Calculated properties

| Formula | System | Method | Remark | Result |
|---|---|---|---|---|
| amorphous Ta2O5 with 4.7 OH per nm² | reaction Ru(tmm)(CO)3 → Ru(tmm)(CO)2* + CO (Ru(tmm)(CO)3 = tricarbonyl(trimethylenemethane)ruthenium) at a full inhibitor layer of butylphosphonic acid (bound by BuPO3H2 + OH* → PC4H10O3* + H2O; 4.7 per nm²), 1.27 nm² cell | optB88-vdW//r2SCAN+rVV10 | not checked against measurements; a structure isn't fully relaxed; from a constrained structure, not a true saddle; one patch of a glass that a learned potential made; other bonds change too; the inhibitors move aside, over an unknown barrier; the slab has a lower form | ETS − E(separated reactants) 9.09 eV; activation barrier from the adsorbed state 9.81 eV; change in transition-state energy on inhibition, inhibited minus uninhibited, most favourable site on each surface 8.55 eV |
| clean (0001) facet of Ru | reaction Ru(acac)3 → C15H20O6Ru* + H* (by C-H scission; Ru(acac)3 = tris(acetylacetonato)ruthenium) at a full inhibitor layer of aniline (bound by aniline → C6H6N* + ½ H2; 1.9 per nm²), cell footprint 1.57 nm² | r2SCAN+rVV10 | not checked against measurements; the top may be a constrained point on the way into the layer | ETS − E(separated reactants) -0.65 eV; change in transition-state energy on inhibition, inhibited minus uninhibited, most favourable site on each surface 2.98 eV |
| W(110) with a (2×1) array of threefold-coordinated O adatoms at a coverage of 0.5 ML | reaction MoO2Cl2 → MoO2Cl* + Cl* at a full inhibitor layer of aniline (bound by aniline → C6H6N* + ½ H2; 3.5 per nm²), cell footprint 1.70 nm² | rev-vdW-DF2//r2SCAN+rVV10 | not checked against measurements; the top may be a constrained point on the way into the layer | ETS − E(separated reactants) 0.33 eV; change in transition-state energy on inhibition, inhibited minus uninhibited, most favourable site on each surface 2.09 eV |
| clean (111) facet of Rh | reaction MoCl5 → MoCl4* + Cl* at a full inhibitor layer of (dimethylamino)trimethylsilane (bound by SiMe3(NMe2) → SiC5H14N* + ½ H2; 2.0 per nm²), cell footprint 0.99 nm² | rev-vdW-DF2//r2SCAN+rVV10 | not checked against measurements; an unconfirmed saddle; its electronic state is in doubt; r2SCAN+rVV10's magnetism here may be an artefact; the inhibitors move aside, over an unknown barrier | ETS − E(separated reactants) -3.15 eV; activation barrier from the adsorbed state 0.33 eV; change in transition-state energy on inhibition, inhibited minus uninhibited, most favourable site on each surface 1.02 eV |
| amorphous SiO2 with 4.1 OH/nm² | reaction O-[C3H9Si]* + Y(MeCp)3 → O-Y(MeCp)2* + [C3H9Si]MeCp (Y(MeCp)3 = tris(methylcyclopentadienyl)yttrium) at a full inhibitor layer of (dimethylamino)trimethylsilane (bound by SiMe3(NMe2) + H* → SiC3H9* + C2H7N; 2.8 per nm²), less one molecule per cell,, cell footprint 1.45 nm² | rev-vdW-DF2//r2SCAN+rVV10 | not checked against measurements; a higher saddle may lie on the way; from a constrained structure, not a true saddle; one patch of a glass that a learned potential made; the slab has a lower form | ETS − E(separated reactants) 2.52 eV; activation barrier from the adsorbed state 3.38 eV |
| amorphous HfO2 with 6.7 OH/nm² | reaction O-H* + HfCpCl3 → O-Hf(C5H5)Cl2* + HCl (HfCpCl3 = trichloro(cyclopentadienyl)hafnium) at a full inhibitor layer of butanethiol (bound by BuSH + OH* → C4H9S* + H2O; 3.3 per nm²), less one molecule per cell,, cell footprint 1.19 nm² | optB88-vdW//r2SCAN+rVV10 | not checked against measurements; one patch of a glass that a learned potential made | ETS − E(separated reactants) -0.75 eV; activation barrier from the adsorbed state 0.80 eV; change in transition-state energy on inhibition, inhibited minus uninhibited, most favourable site on each surface 0.44 eV; reaction energy from the separated reactants to the adsorbed products -1.03 eV; overall reaction energy, separated reactants to separated products -0.71 eV |
| clean (111) facet of Cu | reaction [C4H7O2]* + HfCp(NMe2)3 → NMe2* + [C4H7O2]Hf(C5H5)(NMe2)2* (HfCp(NMe2)3 = (cyclopentadienyl)tris(dimethylamido)hafnium) at a full inhibitor layer of butanoic acid (bound by nPrCOOH → C4H7O2* + ½ H2; 6.1 per nm²), less one molecule per cell,, cell footprint 1.48 nm² | r2SCAN+rVV10 | not checked against measurements; a structure isn't fully relaxed; a surface atom is drawn up, over an unknown barrier; from a constrained structure, not a true saddle | ETS − E(separated reactants) 3.14 eV; activation barrier from the adsorbed state 3.75 eV |
| pristine TiN(100) | reaction [C3H3N2]* + Ru(EtCp)2 → EtCp* + [C3H3N2]Ru(EtCp)* (Ru(EtCp)2 = bis(ethylcyclopentadienyl)ruthenium) at a full inhibitor layer of imidazole (bound by imidazole → C3H3N2* + ½ H2; 3.9 per nm²), cell footprint 1.78 nm² | rev-vdW-DF2//r2SCAN+rVV10 | not checked against measurements; from a constrained structure, not a true saddle; other bonds change too | ETS − E(separated reactants) 0.95 eV; activation barrier from the adsorbed state 1.78 eV |
| (0001) surface of wurtzite CoO bearing 5.7 bridging OH groups per square nanometre, representing cobalt native oxide | reaction [C2H5O]* + Ru(tmm)(CO)3 → [C2H5O]Ru(tmm)(CO)2* + CO (Ru(tmm)(CO)3 = tricarbonyl(trimethylenemethane)ruthenium) at a full inhibitor layer of ethanol (bound by EtOH + OH* → C2H5O* + H2O; 5.7 per nm²), less one molecule per cell,, cell footprint 1.40 nm² | HSE06-D3(BJ)//r2SCAN+rVV10 | not checked against measurements; from a constrained structure, not a true saddle; other bonds change too | ETS − E(separated reactants) 3.25 eV; activation barrier from the adsorbed state 3.66 eV |
| OH-terminated hexagonal La2O3(0001) at a coverage of 10.0 OH nm⁻² | reaction O-H* + Hf(NMe2)4 → O-Hf(NMe2)3* + HNMe2 (Hf(NMe2)4 = tetrakis(dimethylamido)hafnium) at a full inhibitor layer of aniline (bound by aniline + OH* → C6H6N* + H2O; 3.3 per nm²), cell footprint 1.20 nm² | r2SCAN+rVV10 | not checked against measurements; a higher saddle may lie on the way; an unconfirmed saddle; the slab has a lower form; the surface has many forms, and lower ones may exist | ETS − E(separated reactants) 1.37 eV; activation barrier from the adsorbed state 2.15 eV; change in transition-state energy on inhibition, inhibited minus uninhibited, most favourable site on each surface 3.09 eV |
| clean (110) facet of Mo | reaction [C6H6N]* + Si(OH)(OtBu)3 → OH* + [C6H6N]Si(OtBu)3* (Si(OH)(OtBu)3 = tris(tert-butoxy)(hydroxy)silane) at a full inhibitor layer of aniline (bound by aniline → C6H6N* + ½ H2; 2.6 per nm²), less one molecule per cell,, cell footprint 1.54 nm² | r2SCAN+rVV10 | not checked against measurements | ETS − E(separated reactants) 0.02 eV; activation barrier from the adsorbed state 1.48 eV; reaction energy from the separated reactants to the adsorbed products -1.18 eV |
| amorphous Al2O3 with 7.2 OH/nm² | reaction O-H* + MoO2Cl2 → O-MoO2Cl* + HCl at a full inhibitor layer of (dimethylamino)dimethyl(3,3,3-trifluoropropyl)silane (bound by SiMe2(C2H4CF3)(NMe2) + H* → SiC5H10F3* + C2H7N; 1.8 per nm²), cell footprint 1.11 nm² | rev-vdW-DF2//r2SCAN+rVV10 | not checked against measurements; from a constrained structure, not a true saddle; one patch of a glass that a learned potential made; the slab has a lower form | ETS − E(separated reactants) 0.60 eV; activation barrier from the adsorbed state 0.97 eV |
| wurtzite ZnO(0001) surface hydroxylated with 5.6 OH/nm² at bridging sites | reaction [C4H9S]* + Ru(EtCp)2 → EtCp* + [C4H9S]Ru(EtCp) (Ru(EtCp)2 = bis(ethylcyclopentadienyl)ruthenium) at a full inhibitor layer of butanethiol (bound by BuSH + OH* → C4H9S* + H2O; 5.5 per nm²), less one molecule per cell,, cell footprint 1.44 nm² | HSE06-D3(BJ)//r2SCAN+rVV10 | not checked against measurements; from a constrained structure, not a true saddle; the polar slab has an unscreened field | ETS − E(separated reactants) 5.04 eV; activation barrier from the adsorbed state 5.61 eV |
| amorphous MoO3 with 4.1 × 10¹⁴ OH/cm² (model of Mo native oxide) | reaction Ru(tmm)(CO)3 → Ru(tmm)(CO)2* + CO (Ru(tmm)(CO)3 = tricarbonyl(trimethylenemethane)ruthenium) at a full inhibitor layer of ethanol (bound by EtOH + OH* → C2H5O* + H2O; 3.4 per nm²), cell footprint 1.46 nm² | rev-vdW-DF2//r2SCAN+rVV10 | not checked against measurements; from a constrained structure, not a true saddle; one patch of a glass that a learned potential made | ETS − E(separated reactants) 1.22 eV; activation barrier from the adsorbed state 1.79 eV; change in transition-state energy on inhibition, inhibited minus uninhibited, most favourable site on each surface 0.36 eV |